{"compound": "Al₃Sb₂As", "space_group": "Cmcm", "method": "DFT (r2SCAN)", "mean distance from Sb to its 6 nearest neighbours [Å]": 2.865}
{"compound": "Sc5Sb3PSe", "space_group": "Cm", "method": "DFT (r2SCAN)", "mean distance from Sb to its 6 nearest neighbours [Å]": 2.897, "mean distance from P to its 6 nearest neighbours [Å]": 2.736}
{"compound": "BiSb₃Se₂Te₄", "space_group": "Pm", "method": "HSE06+D3", "mean distance from Sb to its 6 nearest neighbours [Å]": 2.988, "mean distance from Bi to its 6 nearest neighbours [Å]": 3.033}
{"compound": "BiFe₂SbO₈", "space_group": "Immm", "method": "DFT (r2SCAN)", "remark": "not the ground state", "mean distance from Sb to its 6 nearest neighbours [Å]": 1.998}
{"compound": "Bi3SbS2Se2Te2", "space_group": "Cm", "method": "r²SCAN+D3(BJ)", "mean distance from Sb to its 6 nearest neighbours [Å]": 2.932, "mean distance from Bi to its 6 nearest neighbours [Å]": 2.954}